orthorhombic AgGaSnO2 (Pca21, orthorhombic)
functional: r2SCAN+rVV10
net moment: 0.00 μB per atom

triclinic Ag3ZrNbS5 (P-1, triclinic)
functional: r2SCAN+rVV10
net moment: 0.00 μB per atom

Cs2SiAs2 (Ibam)
functional: diffusion Monte Carlo on cohesion (with LDA's fixed nodes, against r2SCAN)
correction by diffusion Monte Carlo to the cohesive energy: 0.06 eV per atom

tetragonal MgSnSe (P4/nmm, tetragonal)
functional: r2SCAN+rVV10
density: 5.41 g/cm³
energy above competing phases: 81 meV/atom
cohesive energy: 3.56 eV/atom
states at Fermi level: 0.15 per eV per atom

tetragonal Cu2HfO4 (I41/a, tetragonal)
functional: r2SCAN meta-GGA
largest atomic moment: 0.62 μB
magnetisation: 0.00 T
lead of parallel spins over the best other order: -3 meV per magnetic atom

PdAl2O4 (P21/c)
functional: r2SCAN+rVV10
volume: 9.7 Å³ per atom

tetragonal Ca3Nd3Cu3AlO12 (P4/nmm, tetragonal)
functional: r2SCAN linear response
magnon bandwidth by linear response: 627 meV
Curie-Weiss temperature by linear response: -305 K
magnon speed by linear response: 188.2 km/s
mean-field Néel temperature by linear response: 475 K

orthorhombic ZrMnFe (Imma, orthorhombic)
functional: r2SCAN meta-GGA
net moment: 1.21 μB per atom

trigonal Cr2Zn(10-12) surface (P-3m1, trigonal)
functional: r2SCAN meta-GGA
surface energy: 1.72 J/m²

monoclinic GdV (C2/m, monoclinic)
functional: r2SCAN meta-GGA
remark: the magnetic order is undecided
net moment: 4.04 μB per atom

orthorhombic YMn2AlC (Cmcm, orthorhombic)
functional: r2SCAN meta-GGA
density: 5.15 g/cm³
cohesive energy: 4.63 eV/atom
states at Fermi level: 0.323 per eV per atom

tetragonal Mg2NbN3 (I4/m, tetragonal)
functional: r2SCAN meta-GGA
remark: without LO-TO splitting
top optical phonon: 951 cm⁻¹